DFT results

| formula | system | method | remark | result |
|---|---|---|---|---|
| AlBrCl* dissociation to AlCl* + Br* on the (110) face of the γ phase of TiAl, Al-terminated | - | rev-vdW-DF2 | this method missed its lab check | energy barrier for the surface reaction from the adsorbed initial state 0.28 eV |
| adsorbate-free Mo(110) | reaction WCl4* → WCl3* + Cl* (further dissociation; following WCl5 → WCl4* + Cl*; the grafted W is bonded to four Mo of the surface), periodic surface cell, 1.12 nm² | rev-vdW-DF2//r2SCAN+rVV10 | not checked against measurements; other bonds change too | reaction energy -0.43 eV |
| free-standing HfO2 slab (parent phase: monoclinic P21/c, orientation: (111), cation layers: 4) | without adsorbed species | r2SCAN+rVV10 | not checked against measurements | surface stress σ_s parallel to the 7.26 Å side of the cell (+ tensile, − compressive) 4.92 N/m; surface stress perpendicular to the 7.26 Å cell edge (tensile positive) 2.25 N/m; abs. shear surface stress (along the 7.26 Å cell axis) 1.40 N/m |
| glassy SiO2 of low density | reaction Si-O + H2O → Si-OH + H-O of one molecule with one Si-O bond, single site chosen for a low-energy TS and product: bond length 1.63 Å, Si under attack bound to 4 O, departing O bound to 2 Si with a bond angle of 160° | r2SCAN on r2SCAN+rVV10 geometries | not checked against measurements; the glass is a bond-switching model | pre-reactive complex energy relative to the separated reactants (free molecule and empty glass) -0.39 eV |
| underdense amorphous InGaZnO4 of density 5.24 g/cm³ | In atom (bonded to 6 O at 2.05 to 2.41 Å), no defects, quench #3 | r2SCAN | such values missed their lab check, which had only other elements; a learned potential made the glass | ¹¹⁵In NQCC (C_Q) 239 MHz; η_Q 0.13 |
| one silver atom on free-standing monolayer 1H-WSe2 with one tungsten vacancy | - | rev-vdW-DF2 on r2SCAN+rVV10 geometries | not checked against measurements; leaving the opening costs more | top-to-bottom penetration barrier (E_b) from the as-landed adsorbed state 0.03 eV; ΔE‡ for upward passage through the sheet, relative to the landing site on the lower face 0.03 eV |
| SiH(NMe2)3 adsorbed on Si(110), with one H on each top Si atom | adsorbed as the whole molecule, 0.80 per square nanometre | rev-vdW-DF2//r2SCAN+rVV10 | not checked against measurements | E_ad (negative values indicate attraction to the surface) -0.51 eV |
| gas-phase dissociative electron attachment e⁻ + In(OMe) → In⁻ + OCH3 | - | r2SCAN-D4//ωB97X-D3(BJ) | not checked against measurements; an atom's spin-orbit lowering may be too small | thermochemical threshold at 0 K 2.83 eV |
| O vacancy near the interface of a-HfO2 on ML WS2 | 1.1 Å into the amorphous HfO2 from interface 1, total charge +1, reaction: H in the O vacancy → the vacancy + H on a nearby anion | r2SCAN+rVV10 + transition-state theory with a kT/h prefactor | one path at one site in one model; a lower spin state wasn't relaxed; not checked against measurements | log10 of the forward rate constant (s⁻¹) from the ZPE-corrected barrier at 125 °C -23.0; log10 of the forward rate constant (s⁻¹) from the ZPE-corrected barrier at 400 °C -8.1; log10(k_rev/s⁻¹) with zero-point energy correction at 125 °C 5.5; log10(k_rev/s⁻¹) with zero-point energy correction at 400 °C 8.7 |
| N-decorated O vacancy near the interface of amorphous SiO2 on amorphous InGaZnO4 | depth in a-SiO2 = 1.6 Å, relative to interface 1 | r2SCAN | one site in one model; not checked against measurements | binding energy of N relative to a free N atom (positive if bound), charge state 0 before and after binding 5.79 eV; binding energy E_b referenced to an isolated N atom, positive for a bound state, for the Fermi level at the valence band maximum of amorphous InGaZnO4 1.35 eV; energy required to remove the N atom to a free atom, with the Fermi level at midgap of amorphous InGaZnO4 2.86 eV; detachment energy of nitrogen as a free atom when the Fermi level lies at the conduction band edge of amorphous InGaZnO4 4.79 eV |
| c-In2O3 | copper dopant on an indium site, charge 0, spin 1, on the In site with 6 O at a mean 2.18 Å, about S6 symmetry, nucleus: In with 6 O at 2.13 to 2.22 Å, 3.3 Å from the atom with the most spin, mean of 6 alike | PBEsol on HSE06 geometries | - | indium-115 quadrupole coupling constant eQV_zz/h 116 MHz; N↑ − N↓ in the atom's Voronoi cell -0.001 electrons |
| gas-phase dissociation ZrCl(OMe)3 → Zr(OMe)3 + Cl | - | ωB97M-V//ωB97X-D3(BJ) | not checked against measurements | bond cleavage energy at 0 K 5.20 eV |
| bare GaN(000-1)-2×2 surface with Ga adatoms | neutral Al atom on Ga's site, periodic surface cell, 1.05 nm² | r2SCAN+rVV10 | - | Bader charge of the Al atom (in an adatom's place) 2.33 e; Bader charge of the Al atom (in the second atomic layer) 2.49 e; Bader charge of the Al atom (in the fourth atomic layer) 2.50 e; Bader charge of the Al atom (in the sixth atomic layer) 2.50 e |
| the reaction C2H2* → 2 CH* on Al/Ni-terminated NiAl(110) | - | RPBE//rev-vdW-DF2 | not checked against measurements | reaction energy with each species adsorbed separately 0.55 eV |
| amorphous In-Zn-O with In:Zn = 1:5 | O atom (bonded to 4 Zn at 1.91 to 1.98 Å), no defects, quench #2 | r2SCAN with semicore states | such values missed their lab check; a learned potential made the glass; the sign means little, as η is near 1 | NQCC C_Q for ¹⁷O -1.80 MHz |
| Cu impurity in the Σ = 7 (0001) twist grain boundary of hcp ruthenium | solute coverage of 0.75 nm⁻² | PBEsol | the same calculation in r2SCAN missed its lab check | most negative segregation energy among the sites, from the most stable site in bulk Ru (negative = attractive) -0.58 eV |
| GaN | complex of a boron dopant on a gallium site and a lithium dopant on a gallium site, ground-state configuration in each charge state | DD-r2SCAN | not checked against measurements | relaxation volume for q = -1, E_F at the VBM -10.0 Å3; defect relaxation volume in charge state -1 at E_F = E_CBM -16.1 Å3; dΔE_f/dε for (001) in-plane biaxial strain (positive in tension), q = -1, ε_F = 0 at the VBM 207 meV/%; strain sensitivity of the defect formation energy under [100] uniaxial tensile stress, signed minimum over orientations (q = -1, Fermi level at VBM) 42 meV/%; formation energy change per unit tensile strain under [100] uniaxial stress, highest value over orientations, q = -1, E_F at the valence band maximum 90 meV/% |
| polar orthorhombic (Pca21) ZrO2 with Sr on 3.12% of the cation sites and compensating vacancies on 1.56% of the O sites | all stresses relaxed to zero, one SQS model Zr31SrO63, homogeneous (not domain-wall) switching with polar and spacer layers swapped | r2SCAN+rVV10 | - | average displacement of the anions with respect to the cations 0.534 Å; path-averaged dynamical charge of the anion -1.97 e |
| the gas-phase dissociative ionization e⁻ + SiClBr2I → SiBr2I⁺ + Cl + 2 e⁻ | - | r2SCAN-D4//ωB97X-D3(BJ) | not checked against measurements | thermochemical threshold at 0 K 11.84 eV |
| the gas-phase reaction SiMe3(NEt2) + NH3 → SiMe3(NH2) + HNEt2 | - | ωB97M(2)//PBE0-D3(BJ) | not checked against measurements | 298 K reaction enthalpy -2.8 kJ/mol |
| the gas-phase dissociation CF3CN → CF3C + N | parent molecule: trifluoroacetonitrile | CCSD(T)//ωB97X-D3(BJ) | not checked against measurements | bond cleavage energy at 0 K 9.12 eV |
| supported Mo_2 cluster on bare α-Al2O3(0001) | putative global minimum, unreacted with the surface | rev-vdW-DF2 | the same calculation in r2SCAN+rVV10 missed its lab check; the flat form isn't level | energy released per atom when isolated adatoms aggregate into the cluster (positive if exothermic) 1.84 eV; reaction energy for cluster(N) → cluster(N−1) + isolated adatom, all adsorbed 3.68 eV; energy per atom relative to the bulk metal 3.34 eV; energy released per atom on forming the adsorbed cluster from free gas-phase atoms (positive if exothermic) 3.42 eV |
| O loss from CH3C(O)2CHC(CH3)O* to give acac* + O* on Cu(111) | acac: acetylacetonate | rev-vdW-DF2 | not checked against measurements | reaction energy with each species adsorbed separately -0.29 eV |
| vitreous Na2Si2O5 | reaction Na-O + H2O → Na-OH + H-O of one molecule with one Na-O bond, at one 2.2 Å bond picked for a low transition state and for a low product, with the attacked Na bonded to 3 O, and the leaving O to 1 Si and 2 Na at angles of 87° and 145° to the bond, with the molecule beside it, before it reacts | r2SCAN+rVV10 | a learned potential made the glass; other bonds change too | QTAIM charge of the attacked Na center 0.89 e; q_Bader(leaving O) -1.58 e; Bader charge of the molecule-derived O -1.35 e; q_Bader(transferred H) 0.66 e |
| adlayer of cod on Al/Ir-terminated IrAl(110) | 1.02 nm² cell, cod: 1,5-cyclooctadiene | RPBE//rev-vdW-DF2 | not checked against measurements | average adsorption energy per adsorbate at a coverage of 1.0 nm⁻² (negative if bound) -0.12 eV; average adsorption energy per adsorbate at a coverage of 2.0 nm⁻² (negative if bound) -0.11 eV; average adsorption energy per adsorbate at a coverage of 2.9 nm⁻² (negative if bound) 0.33 eV |
| loss of the CH3CH(CH3)O ligand from Al(CH3CH(CH3)O)Cl2* to form AlCl2* and CH3CH(CH3)O* on the Al-terminated (110) surface of Al3Ti | - | optB88-vdW//rev-vdW-DF2 | the same calculation in rev-vdW-DF2 missed its lab check | energy barrier for the surface reaction from the adsorbed initial state 0.89 eV; E_TS − E(gas-phase reactant) -1.83 eV |
| clean (111) surface of rhodium | Cl atom (bonded to 3 Rh of the surface) of reacted BCl3 (split into BCl2 (on Rh) and Cl (on Rh)), θ = 1.01 nm⁻² | r2SCAN ΔSCF on r2SCAN+rVV10 geometries | its lab check passed, but had no case like this; other products may be lower | binding energy E_b of the chlorine 2p3/2 level with respect to the Fermi energy after calibration to one experimental line 198.63 eV |
| van der Waals stack of 3 MoSe2 monolayers in AbA/BcB/AbA registry | notation starts at the bottom, capitals mark anions, charge added by symmetric dual gating, carriers thermalized at 300 K, structure kept fixed, step is the potential change from the lower vacuum to the upper, each extrapolated to the plane centered between the outermost atoms | rev-vdW-DF2 | the same calculation in r2SCAN+rVV10 missed its lab check | potential step ΔV at 3×10¹³ cm⁻² electron doping 0.0 mV |
| CH2C adsorbed on Ir(111) precovered with 3.9 O per nm² | 1.03 nm² cell | RPBE//rev-vdW-DF2 | the same calculation in rev-vdW-DF2 missed its lab check on clean surfaces | formation energy with CH4(g) and H2(g) as reference states 2.41 eV; adsorption energy relative to that on the clean surface (positive = destabilized) 0.32 eV |
| a single Mn adatom on bare β-Mo2N(001) | - | rev-vdW-DF2 | - | adatom–Mo bond length (shortest) at the most stable site 2.62 Å; adatom height at the lowest-energy site, relative to the outermost atom of the clean surface 1.27 Å; Bader charge in the ground-state adsorption site 0.09 e; size of the adatom's Hirshfeld spin moment at its lowest-energy binding site 3.74 μ_B |
| the gas-phase reaction Mg(SH)2 → Mg(SH) + SH | - | a collision-limit estimate on CCSD(T)//PBE0-D3(BJ) | not checked against measurements | upper-bound log10 k(p→∞) at 200 °C, with k in s⁻¹ -21.1; upper-bound log10 k(p→∞) at 300 °C, with k in s⁻¹ -14.4; upper-bound log10 k(p→∞) at 400 °C, with k in s⁻¹ -9.8 |
| the reaction Co(Me-amd)* → Co* + Me-amd* on Co/Si-terminated CoSi(100) | Me-amd: N,N'-dimethylacetamidinate | rev-vdW-DF2 | this method missed its lab check | energy barrier for the surface reaction from the adsorbed initial state 0.62 eV |